Compound	Space group	System	Theory	Volume [Å³ per atom]
YAuO2	P63/mmc, No. 194	+1.5% uniaxial strain along [11-20]	PET-OMAD-S+D3(BJ) (machine-learned potential)	15.9
tricopper silicide	Fm-3m, No. 225	-	PET-OMat-S (machine-learned potential)	12.0
Nb6V5Ni	Immm, No. 71	-	SevenNet-0 (machine-learned potential)	15.6
GaAlN2	Cm, No. 8	-0.75% biaxial strain in the (100) plane	r²SCAN	10.8